Simulation summary

HfZr3N4(10-12) in P-3m1, No. 164 / DFT-r2SCAN / surface formation energy 2.10 J/m²
ZnTiNb2O8 in C2/c / r2SCAN+rVV10 / DOS effective mass of electrons m_de 5.26 mₑ / DOS effective mass m_d* for holes 5.09 mₑ / smallest vertical gap to the next band up among states near the conduction band edge 0.00 eV / minimum directional electron effective mass 2.20 mₑ / maximum directional electron effective mass 6.60 mₑ / energy separation between the CBM and the opposite-spin conduction band edge 0.00 eV